Computed values

| Crystal | Symmetry | Functional | Remark | Formation energy [eV/atom] | experiment |
|---|---|---|---|---|---|
| KNbSe₃ | R3m | revPBE | - | -0.76 | - |
| NaTl₃Li₄S₄ | P4̄3m | r²SCAN | doubtful: it includes the strain energy of another functional's geometry | -0.78 | - |
| LiH | Fm3̄m | PBE+D3(BJ) | - | -0.49 | formation enthalpy -21.34 kcal/mol (NaCl type) |
| Co₂PtNi₉ | P4/mmm | GGA-PBEsol | - | -0.01 | - |
| PbSnSTe | P4/mmm | PET-OMat-S (machine-learned potential) | - | -0.32 | - |
| SnF2 | Fm-3m | GGA-PBEsol | - | -2.22 | SnF2 (monoclinic, C2/c): formation enthalpy -649 kJ/mol, or -2.24 eV/atom |
| Ge₂Ga₂Te₅ | P3̄m1 | DFT-LDA | - | -0.13 | - |
| LaAgCu | P6̄m2 | PET-OMat-S (machine-learned potential) | - | -0.24 | - |
| Ge₃Si₃N₈ | Pm | PET-MAD-S 1.6 (machine-learned potential) | - | -0.74 | - |
| As₂Sb₂S₃Te₃ | Cm | PBE+D3(BJ) | - | -0.12 | - |
| TiSi₃C₄ | P3m1 | DFT-LDA | doubtful: it includes the strain energy of another functional's geometry | -0.15 | - |
| AgPbF₆ | P1̄ | GGA-PBEsol | - | -1.58 | - |
| W2HfVS8 | Pmm2 | rSCAN | doubtful: it includes the strain energy of another functional's geometry | -1.00 | - |
| Rb₆OBr₄ | R3̄c | MACE-MPA-0+D3(BJ) (machine-learned potential) | - | -1.78 | - |
| SrPbAsBr | Pmm2 | PBE+D3(BJ) | - | -0.82 | - |
| RbO | F4̄3m | GGA-PBEsol | - | -0.26 | Rb2O2 (Immm): formation enthalpy -472 kJ/mol (298 K) |
| SnTaSeTe₃ | P3m1 | DFT-LDA | doubtful: it includes the strain energy of another functional's geometry | -0.15 | - |
| Zr₄CN₃ | Pm3̄m | PET-OMat-S (machine-learned potential) | - | -1.62 | - |
| Sc3TlN | Pm-3m | GGA-PBE | - | -1.10 | - |
| Co₂IrSi₆ | I4/mmm | SevenNet-0 (machine-learned potential) | - | -0.47 | - |
| InGaS2 | R3m | PBEsol+D3 | - | -0.65 | - |
| ZrTiMoN₃ | P3m1 | GGA-PBEsol | - | -1.35 | - |
| Ga4SnSiO10 | Amm2 | PBE+D3(BJ) | doubtful: it includes the strain energy of another functional's geometry | -1.90 | - |
| Zintl phase NaTl | - | PET-OMat-S (machine-learned potential) | - | -0.12 | formation enthalpy -33.08 kJ/mol (298 K) |